When Sn3IrS8 (C2/m) is calculated with r2SCAN+rVV10, the elastic constant C46 is 6.8 GPa.
We ran r²SCAN on Ca2Rh2O7 (Fd-3m) and found that its elastic constant C11 is 249 GPa, its elastic constant C12 is 119 GPa and its elastic constant C44 is 91.9 GPa.
We ran r²SCAN on Y4CNSe2 (P2/m) and found that its elastic constant C44 is 83.6 GPa, its elastic constant C55 is 82.7 GPa, its elastic constant C66 is 69.9 GPa, its elastic constant C15 is -14.4 GPa, its elastic constant C25 is 14.1 GPa and its elastic constant C35 is 0.5 GPa.
We ran r²SCAN on CaLaIn6 (P4/mmm) and found that its elastic constant C11 is 77.0 GPa, its elastic constant C12 is 34.3 GPa, its elastic constant C13 is 33.3 GPa, its elastic constant C33 is 78.0 GPa, its elastic constant C44 is 30.8 GPa and its elastic constant C66 is 28.5 GPa.
When Sr2PtAu3 (Pmm2) is calculated with r²SCAN, the elastic constant C11 is 61.4 GPa, the elastic constant C12 is 36.5 GPa, the elastic constant C13 is 37.1 GPa, the elastic constant C22 is 120 GPa, the elastic constant C23 is 99.1 GPa and the elastic constant C33 is 117 GPa.
When ScMg6Zn6 (Immm) is calculated with r²SCAN, the elastic constant C44 is 38.4 GPa, the elastic constant C55 is 41.7 GPa and the elastic constant C66 is 48.5 GPa.
We ran r2SCAN+U on Cu3Mn(SeO3)4 (P-1) and found that its elastic constant C11 is 107 GPa, its elastic constant C12 is 22.2 GPa, its elastic constant C13 is 57.1 GPa, its elastic constant C22 is 113 GPa, its elastic constant C23 is 44.5 GPa and its elastic constant C33 is 133 GPa.
When Ca3Zn3Ga2 (Cmcm) is calculated with r²SCAN, the elastic constant C44 is 27.2 GPa, the elastic constant C55 is 37.2 GPa and the elastic constant C66 is 28.4 GPa.
When C14H11N3O2 (P-1) is calculated with r2SCAN+rVV10, the elastic constant C24 is -3.7 GPa, the elastic constant C25 is -0.8 GPa, the elastic constant C26 is -0.5 GPa, the elastic constant C34 is 1.8 GPa, the elastic constant C35 is 0.5 GPa and the elastic constant C36 is 1.2 GPa.
We ran r²SCAN on half-Heusler DyPtSb and found that its elastic constant C11 is 181 GPa, its elastic constant C12 is 74.9 GPa and its elastic constant C44 is 54.7 GPa.
We ran r²SCAN on TiFeRuAl (F-43m) and found that its elastic constant C11 is 323 GPa, its elastic constant C12 is 110 GPa and its elastic constant C44 is 107 GPa.
When CaY2Te4 (P2/m) is calculated with r2SCAN+rVV10, the elastic constant C46 is 7.0 GPa.
We ran r²SCAN on Cr3Al (Pm-3n) and found that its elastic constant C11 is 180 GPa, its elastic constant C12 is 42.8 GPa and its elastic constant C44 is 70.9 GPa.
We ran r2SCAN+rVV10 on C22H30O4S2Si2 (P-1) and found that its elastic constant C44 is 4.7 GPa, its elastic constant C55 is 4.1 GPa, its elastic constant C66 is 8.2 GPa, its elastic constant C14 is 3.6 GPa, its elastic constant C15 is -1.7 GPa and its elastic constant C16 is -6.8 GPa.
When CaGeSe2 (Pm) is calculated with r2SCAN+rVV10, the elastic constant C44 is 12.4 GPa, the elastic constant C55 is 11.3 GPa, the elastic constant C66 is 41.5 GPa, the elastic constant C15 is 1.5 GPa, the elastic constant C25 is 1.4 GPa and the elastic constant C35 is 1.4 GPa.
We ran r²SCAN on TaVB4 (P6/mmm) and found that its elastic constant C11 is 669 GPa, its elastic constant C12 is 119 GPa, its elastic constant C13 is 153 GPa, its elastic constant C33 is 375 GPa and its elastic constant C44 is 231 GPa.
We ran r²SCAN on La2Pd2Al (C2/c) and found that its elastic constant C46 is 0.4 GPa.
When C26H20O4 (P-1) is calculated with r2SCAN+rVV10, the elastic constant C11 is 15.7 GPa, the elastic constant C12 is 7.9 GPa, the elastic constant C13 is 11.2 GPa, the elastic constant C22 is 19.4 GPa, the elastic constant C23 is 6.5 GPa and the elastic constant C33 is 27.2 GPa.
We ran r²SCAN on EuPtSb (Pnma) and found that its elastic constant C11 is 123 GPa, its elastic constant C12 is 50.2 GPa, its elastic constant C13 is 61.5 GPa, its elastic constant C22 is 165 GPa, its elastic constant C23 is 85.0 GPa and its elastic constant C33 is 153 GPa.
We ran r2SCAN+rVV10 on Li2In2GeSe6 (Cc) and found that its elastic constant C44 is 14.2 GPa, its elastic constant C55 is 17.6 GPa, its elastic constant C66 is 17.3 GPa, its elastic constant C15 is -3.8 GPa, its elastic constant C25 is -1.9 GPa and its elastic constant C35 is -2.9 GPa.
When Hf3Mn2Si3 (Cmcm) is calculated with r²SCAN, the elastic constant C44 is 93.6 GPa, the elastic constant C55 is 120 GPa and the elastic constant C66 is 123 GPa.
When RbCuCl3 (C2/c) is calculated with r²SCAN, the elastic constant C44 is 3.1 GPa, the elastic constant C55 is 6.9 GPa, the elastic constant C66 is 9.2 GPa, the elastic constant C15 is -0.4 GPa, the elastic constant C25 is 1.5 GPa and the elastic constant C35 is 4.8 GPa.
When C3H7O2N (P-1) is calculated with r2SCAN+rVV10, the elastic constant C44 is 7.8 GPa, the elastic constant C55 is 2.6 GPa, the elastic constant C66 is 4.2 GPa, the elastic constant C14 is -3.0 GPa, the elastic constant C15 is -0.7 GPa and the elastic constant C16 is 2.6 GPa.
When HoFeGe2 (P21/m) is calculated with r²SCAN, the elastic constant C46 is -1.4 GPa.
When Ba2Pt2InSn3 (Cm) is calculated with r²SCAN, the elastic constant C46 is 0.3 GPa.
When Ca6Ni5O15 (P21) is calculated with r2SCAN+U, the elastic constant C11 is 175 GPa, the elastic constant C12 is 74.2 GPa, the elastic constant C13 is 102 GPa, the elastic constant C22 is 190 GPa, the elastic constant C23 is 60.3 GPa and the elastic constant C33 is 217 GPa.
When Ta2Sb5S12 (C2/m) is calculated with r2SCAN+rVV10, the elastic constant C46 is 1.3 GPa.
We ran r²SCAN on BaMg5In2 (Immm) and found that its elastic constant C11 is 60.5 GPa, its elastic constant C12 is 18.5 GPa, its elastic constant C13 is 24.7 GPa, its elastic constant C22 is 76.1 GPa, its elastic constant C23 is 13.9 GPa and its elastic constant C33 is 73.7 GPa.
We ran r²SCAN on Fe4Pd5Pt4 (I4/m) and found that its elastic constant C16 is -16.0 GPa.
When AgAuZn4 (C2/m) is calculated with r²SCAN, the elastic constant C44 is 55.8 GPa, the elastic constant C55 is 1.1 GPa, the elastic constant C66 is 60.6 GPa, the elastic constant C15 is 4.4 GPa, the elastic constant C25 is -4.4 GPa and the elastic constant C35 is -1.3 GPa.
When CaNi2Sn (R-3m) is calculated with r²SCAN, the elastic constant C11 is 186 GPa, the elastic constant C12 is 84.6 GPa, the elastic constant C13 is 21.0 GPa, the elastic constant C33 is 85.3 GPa, the elastic constant C44 is 17.1 GPa and the elastic constant C14 is -2.6 GPa.
We ran r²SCAN on Tm3Os (Pnma) and found that its elastic constant C44 is 31.0 GPa, its elastic constant C55 is 46.3 GPa and its elastic constant C66 is 42.8 GPa.